Task: estimate the r2SCAN+rVV10 result for a ferroelectric Pca2_1 Hf0.5Zr0.5O2(001) film sandwiched between Mo(110) electrodes under short-circuit conditions (8 cation planes thick, ordered alloy, bcc Mo strained to fit the film, abrupt single-domain model, polarization counted from cubic fluorite, with Zn in place of all the outermost cations and 1 O removed for each outermost cation at its top interface, polarized away from the top interface, at the interface that the polarization points toward) (remark: not checked against measurements; the film reconstructed here).
Answer: areal density of contacts from the film's O to the electrode's Mo 11.4 per nm², shortest length of contacts from the film's O to the electrode's Mo 2.10 Å, mean length of contacts from the film's O to the electrode's Mo 2.17 Å, areal density of contacts from the film's Hf to the electrode's Mo 13.9 per nm², shortest length of contacts from the film's Hf to the electrode's Mo 2.79 Å and mean length of contacts from the film's Hf to the electrode's Mo 3.29 Å

Q: What does r2SCAN+rVV10 give for a ferroelectric Pca2_1 HfO2(001) film sandwiched between Mo(110) electrodes under short-circuit conditions (8 cation planes thick, bcc Mo strained to fit the film, abrupt single-domain model, polarization counted from cubic fluorite, with 1/2 O added and 1/2 H added for each outermost cation at its top interface, polarized toward the top interface, at the interface that the polarization points away from) (remark: not checked against measurements)?
A: The areal density of contacts from the film's O to the electrode's Mo is 19.1 per nm², the shortest length of contacts from the film's O to the electrode's Mo is 2.07 Å, the mean length of contacts from the film's O to the electrode's Mo is 2.19 Å, the areal density of contacts from the film's Hf to the electrode's Mo is 28.0 per nm², the shortest length of contacts from the film's Hf to the electrode's Mo is 2.93 Å and the mean length of contacts from the film's Hf to the electrode's Mo is 3.42 Å.

Q: What does r2SCAN+rVV10 give for a ferroelectric Pca2_1 ZrO2(001) film sandwiched between Mo(110) electrodes under short-circuit conditions (8 cation planes thick, bcc Mo strained to fit the film, abrupt single-domain model, polarization counted from cubic fluorite, with 1/2 O added for each outermost cation at its top interface, polarized toward the top interface, at the interface that the polarization points away from) (remark: not checked against measurements)?
A: The areal density of contacts from the film's O to the electrode's Mo is 18.8 per nm², the shortest length of contacts from the film's O to the electrode's Mo is 2.06 Å, the mean length of contacts from the film's O to the electrode's Mo is 2.18 Å, the areal density of contacts from the film's Zr to the electrode's Mo is 26.3 per nm², the shortest length of contacts from the film's Zr to the electrode's Mo is 2.94 Å and the mean length of contacts from the film's Zr to the electrode's Mo is 3.41 Å.